First-principles data

O-vacancy defect close to the Al₂O₃ (amorphous)/ZnO(112̄0) heterointerface, d = 5.5 Å from interface 1 into ZnO, NN: 4 Zn
functional: HISS
remark: one site in one model; the same calculation in HSE06 missed its lab check
trap energy ET − EV for the +2/0 transition, with respect to the ZnO valence band: 2.23 eV